First-principles data

Formula  Symmetry  System  Theory  Remark  Average DOS within approximately ±0.2 eV of the Fermi level [states/eV per atom]
Ni2AuZn  I4/mmm  -1.5% biaxial strain in the (001) plane  TPSS  doubtful: the average over energy may be far from the value at the Fermi level itself, and can even change the other way  0.877